Compound	Space group	Case	measured	Method	Remark	Average electron effective mass [m_0]
C16H10ZnN4O2	P-1	at a pressure of 3 GPa	-	PBEsol+D3(BJ)	doubtful	5.69
MgBe4SSe4	R3m	(10-10) biaxial strain, ε = +3%	-	r2SCAN meta-GGA	-	0.40
AgH4WNTe4	I-4	-	-	rev-vdW-DF2	-	2.72
Hf2FePtSb2	I-42d	(001) biaxial strain, ε = +2.4%	-	AK13	doubtful	3.65
Ag3Zn2F7	I4/mmm	at a pressure of 16 GPa	-	r2SCAN meta-GGA	-	0.43
Y4Ti3O12	R-3	-	-	DFT (PBEsol)	-	1.67
Sc2SeTe2	R3m	-	-	BEEF-vdW	-	0.56
CsHgCoH6	P312	at 3 GPa	-	DFT (PBEsol)	-	0.90
BiMoN3	Ama2	-	-	HSE06 hybrid DFT	-	0.43
Ag2AsOF5	Imm2	-	-	SOGGA	-	0.53
BiBr2I	C2/m	-	-	rev-vdW-DF2	-	0.59
CaAs2O4	I4/mmm	-	-	r2SCAN meta-GGA	-	0.29
TeO3	R-3c	ε_[0001] = -1.6%, uniaxial	-	DFT (PBEsol)	-	0.51
InAl3P2SbAs	Cm	-2% biaxial strain in the (100) plane	-	optPBE-vdW	doubtful	0.32
YInCO	R-3m	-	-	r2SCAN meta-GGA	-	0.26
Zn5In2S8	I-4m2	ε_[110] = -0.8%, uniaxial	-	HSE06 hybrid DFT	-	0.20
Zn4SeTe2S	Cm	ε_[001] = +0.8%, uniaxial	-	SG4	-	0.11
Cd2Pb2SeTe3	Fmm2	-	-	r2SCAN meta-GGA	-	0.28
BiGaCl6	R-3	-	-	optB88-vdW	-	0.85
C2BrNO	P-1	constrained to the C2ClNO lattice	-	r²SCAN+rVV10	-	2.01
C4Cl4S3	P-1	at a pressure of 3 GPa	-	rVV10	-	1.38
Sc4SSe3Te2	R3m	-	-	vdW-DF-cx	-	0.68
Hf2RuPdP2	I-42d	-	-	HLE16	doubtful	0.90
Sr4SbNBr2	P21/m	-	-	r2SCAN meta-GGA	-	0.44
Ca2Al2Te5	P-3m1	-	-	HLE16	-	0.23
SiO2	P6222	-	SiO2 (amorphous): electron mass 0.5 m_e (film, tunnelling effective mass, thermally grown thin oxide, Fowler-Nordheim tunnelling)	HSE06 hybrid DFT	-	0.52
Ga2SeS	-	two-dimensional crystal	-	r2SCAN meta-GGA	doubtful	0.46
Ge2ZnO3	P21/m	constrained to the Sn2ZnO3 lattice	-	HSE06 hybrid DFT	-	0.73
Cs2AgAuCl6	I4/mmm	+1.6% uniaxial strain along [001]	-	rSCAN	-	0.33
GaO	Imm2	-	-	r2SCAN meta-GGA	-	0.26
La2PbI2	R-3m	(001) biaxial strain, ε = -0.5%	-	PBEsol+D3(BJ)	doubtful: the gap is so narrow that the bands may be inverted	0.29
Ba2Si3O8	P21	(001) biaxial strain, ε = -1.5%	-	DFT (PBEsol)	doubtful: the cell isn't fully relaxed	0.45